{"compound": "C10H24N2NiO6", "space_group": "C2, #5", "method": "r2SCAN+rVV10", "calculated band gap Eg [eV]": 3.21}
{"compound": "NaCo2InF8", "space_group": "Cmmm, #65", "method": "DFT-HSE06", "calculated band gap Eg [eV]": 4.20}
{"compound": "NbW3Mo4", "space_group": "Pmmm, #47", "method": "DFT-r2SCAN", "calculated band gap Eg [eV]": 0.00}
{"compound": "orthorhombic SiAs2", "method": "GW (G₀W₀@r2SCAN)", "calculated band gap Eg [eV]": 1.70}
{"compound": "Sr3Pt2Zn3", "space_group": "Cmcm, #63", "method": "DFT-r2SCAN", "calculated band gap Eg [eV]": 0.00}
{"compound": "BiNbSe2", "space_group": "R-3m, #166", "method": "DFT-HSE06", "calculated band gap Eg [eV]": 0.00}
{"compound": "FeWO4", "space_group": "Pbcn", "method": "DFT-HSE06", "calculated band gap Eg [eV]": 2.00}
{"compound": "HfCoCuSn", "space_group": "F-43m", "method": "DFT-HSE06", "calculated band gap Eg [eV]": 0.00}
{"compound": "Ba2Pd4BiSb3", "space_group": "P-4m2, #115", "method": "DFT-HSE06", "calculated band gap Eg [eV]": 0.00}
{"compound": "Tl2Ag2ThS4", "space_group": "C2/m, #12", "method": "DFT-HSE06", "calculated band gap Eg [eV]": 2.02}
{"compound": "Cs2RuF6", "space_group": "I4/mmm, #139", "method": "DFT-HSE06", "calculated band gap Eg [eV]": 2.57}
{"compound": "CaLaIrZn", "space_group": "Amm2", "method": "DFT-r2SCAN", "calculated band gap Eg [eV]": 0.00}